First-principles data

amorphous Sn66Zn27Hf7 oxide by r²SCAN+rVV10 (remark: a learned potential made the glass) => high-frequency dielectric constant ε_∞ 4.29, static dielectric constant 15.3
a-AlSiHfZrON (16 at.% Al, 12.7 at.% Si, 8.6 at.% Hf, 3.7 at.% Zr, 29.5 at.% O and 29.5 at.% N) by r²SCAN+rVV10 (remark: a learned potential made the glass) => high-frequency dielectric constant ε_∞ 4.24, static dielectric constant 13.3